Ta3Zr2Fe2 (C2/m) was studied in HSE06 hybrid DFT, where its theoretical electronic band gap equals 0.00 eV. Within DFT (PBEsol), orthorhombic CoPtPd<sub>2</sub> (No. 25) (remark: without LO-TO splitting) is found to have a highest-frequency Γ mode without LO–TO splitting of 225 cm^-1. trigonal Sn<sub>4</sub>Si<sub>7</sub>C (No. 156) was studied in vdW-DF, where its theoretical electronic band gap equals 0.00 eV. Within rev-vdW-DF2, tetragonal SrAcFeO<sub>4</sub> (No. 107) (UUD spin structure) is found to have a theoretical electronic band gap of 0.00 eV. Within WC, Bi3 K1 Zn4 (P4/mmm, #123) is found to have an atomic volume of 26.5 Å3/atom. orthorhombic LaCrC<sub>2</sub> (No. 38) was studied in HSE06 hybrid DFT, where its net spin moment equals 0.43 μB/atom. An atomically thin sheet of Hg<sub>6</sub>TeS<sub>3</sub>Se<sub>2</sub> (strained +0.8% along both in-plane axes) was studied in DFT (PBEsol) (remark: doubtful), where its ionization potential equals 5.25 eV. Within HSE06 hybrid DFT, Mg4PdCu2 (R-3m) is found to have a near-Fermi-level density of states (DOS, window half-width ≈ 0.2 eV) of 0.322 states/eV per atom, a G<sub>H</sub> of 29.43 GPa, an isotropic Young's modulus in the Voigt–Reuss–Hill (VRH) scheme of 75.83 GPa, an elastic constant C<sub>11</sub> of 100.5 GPa, an elastic constant C<sub>12</sub> of 51.68 GPa and an elastic constant C<sub>13</sub> of 35.13 GPa. tetragonal VRuMn<sub>2</sub> (No. 123) was studied in DFT (PBEsol) (remark: not the ground state), where its formation energy from the elements equals 0.01 eV per atom. Within r2SCAN meta-GGA, trigonal Pb<sub>6</sub>GeSi<sub>5</sub> (No. 156) is found to have a formation energy from the elements of 0.37 eV per atom. Within r2SCAN0, Sr3Mg2P4 (C2/m) (remark: doubtful) is found to have a theoretical electronic band gap of 1.35 eV. Within TASK, orthorhombic Sr<sub>4</sub>TaSbN<sub>2</sub>O<sub>6</sub> (No. 38) is found to have a theoretical electronic band gap of 3.75 eV.